Simulation summary

## tetragonal Al2AsSb (space group P-4m2), gadolinium on the aluminum site, ordered alloy, chemical potentials referenced to the elemental phases
r2SCAN+rVV10 with HSE06 band edges results
remark: the guest's 4f shell is frozen; not checked against measurements
formation energy with the Fermi level at midgap: -0.34 eV
preferred defect charge q with the electron chemical potential at mid-gap: 0.00 e

## galena (lead(II) sulfide) (space group Fm-3m), bromine on the sulfur site, chemical potentials referenced to the elemental phases
r2SCAN+rVV10 with HSE06 band edges results
remark: not checked against measurements
formation energy with the Fermi level at midgap: -0.20 eV
preferred defect charge q with the electron chemical potential at mid-gap: 1 e

## magnesium aluminate spinel (space group Fd-3m), titanium on the magnesium site, chemical potentials referenced to the elemental phases
rev-vdW-DF2 with HSE06 band edges results
remark: not checked against measurements
formation energy with the Fermi level at midgap: 0.34 eV
preferred defect charge q with the electron chemical potential at mid-gap: 2 e

## ferroelectric lithium tantalate (space group R3c), scandium on the tantalum site, chemical potentials referenced to the elemental phases
HSE results
remark: a hybrid suits this metal reservoir poorly; not checked against measurements
formation energy with the Fermi level at midgap: 1.12 eV
preferred defect charge q with the electron chemical potential at mid-gap: -2 e
formation energy E_f of the defect with charge -2 for a Fermi level at the top of the valence band: 6.55 eV

## cubic boron arsenide (space group F-43m), silver interstitial defect, chemical potentials referenced to the elemental phases
r2SCAN with HSE06 band edges results
remark: a lower state may be missing; not checked against measurements
formation energy with the Fermi level at midgap: 6.50 eV
preferred defect charge q with the electron chemical potential at mid-gap: 1 e

## cubic S3SeZn4 (space group P-43m), magnesium on the zinc site, ordered alloy, chemical potentials referenced to the elemental phases
r2SCAN with HSE06 band edges results
remark: not checked against measurements
formation energy with the Fermi level at midgap: -1.20 eV
preferred defect charge q with the electron chemical potential at mid-gap: 0.00 e

## C-type yttria, nickel interstitial defect, chemical potentials referenced to the elemental phases
HSE results
remark: a lower state may be missing; a hybrid suits this metal reservoir poorly; not checked against measurements
formation energy with the Fermi level at midgap: 1.82 eV
preferred defect charge q with the electron chemical potential at mid-gap: 1 e
formation energy E_f of the defect with charge +3 for a Fermi level at the top of the valence band: -4.10 eV
formation energy E_f of the defect with charge +2 for a Fermi level at the top of the valence band: -3.82 eV
formation energy E_f of the defect with charge +1 for a Fermi level at the top of the valence band: -1.01 eV
formation energy E_f of the defect with charge 0 for a Fermi level at the top of the valence band: 2.83 eV

## GaAl3P4 (space group P-43m), Pt on Ga's site, an ordered alloy, with the pure elements as reservoirs
HSE results
remark: a hybrid suits this metal reservoir poorly; not checked against measurements
formation energy with the Fermi level at midgap: 2.07 eV
preferred defect charge q with the electron chemical potential at mid-gap: 0.00 e
formation energy E_f of the defect with charge +1 for a Fermi level at the top of the valence band: 1.48 eV
formation energy E_f of the defect with charge 0 for a Fermi level at the top of the valence band: 2.07 eV
formation energy E_f of the defect with charge -1 for a Fermi level at the top of the valence band: 3.35 eV
formation energy E_f of the defect with charge -2 for a Fermi level at the top of the valence band: 5.20 eV